First-principles data

1. MgCu2SnTe4 [Amm2]: DFT-r2SCAN average DOS within approximately ±0.2 eV of the Fermi level 0.241 states/eV per atom
2. CaNiSi2 [P63/mmc]: DFT-HSE06 average DOS within approximately ±0.2 eV of the Fermi level 0.246 states/eV per atom, VRH shear modulus G 48.48 GPa, polycrystalline Young's modulus (Hill) 122.7 GPa, energy per atom referenced to the Cmcm structure 3.76 meV/atom, VRH Poisson's ratio 0.265, polycrystalline P-wave velocity 6.396 km s⁻¹